Simulation summary

According to r2SCAN+rVV10, CH2N6O2 in P-1 has a first-order pressure coefficient of the electronic gap of -37.7 meV/GPa, a calculated band gap volume deformation potential of 0.56 eV, a calculated volume deformation potential of the minimum direct band gap of 0.38 eV and an inverse volume compressibility of 14.9 GPa.
At the r2SCAN level, CuTaSe3 in Pnma, no. 62 shows a first-order pressure coefficient of the electronic gap of -19.0 meV/GPa, a calculated band gap volume deformation potential of 0.81 eV, a calculated volume deformation potential of the minimum direct band gap of 0.79 eV and an inverse volume compressibility of 42.9 GPa.
According to r2SCAN+U, CaAgCrF6 in P-31c, no. 163 has a first-order pressure coefficient of the electronic gap of -54.2 meV/GPa, a calculated band gap volume deformation potential of 2.02 eV, a calculated volume deformation potential of the minimum direct band gap of 2.16 eV, a fractional change in magnetic moment per fractional change in volume of 0.02 and an inverse volume compressibility of 37.2 GPa.
According to r2SCAN, BaSr2WO6 in P21/c has a first-order pressure coefficient of the electronic gap of 11.5 meV/GPa, a calculated band gap volume deformation potential of -1.14 eV, a calculated volume deformation potential of the minimum direct band gap of -2.24 eV and an inverse volume compressibility of 99.3 GPa.